Crystal	Symmetry	Theory	Result
CsSeS	No. 2	r²SCAN+rVV10	average surface energy γ_avg of the Wulff particle 0.21 J m⁻²; fractional area of the dominant set of symmetry-equivalent faces on the Wulff polyhedron 26 %; degree of flatness of the equilibrium particle shape 1.05; Wulff shape elongation 1.22; sphericity of the equilibrium crystal shape 0.91; E_form (5 nm NP) -0.772 eV atom⁻¹
Al₉Ir₂Cs	No. 191	r²SCAN	density ρ 5.31 g/cc; decomposition energy (negative if stable) 27 meV per atom; cohesive energy 4.42 eV atom⁻¹; density of states at the Fermi energy 0.26 per eV per atom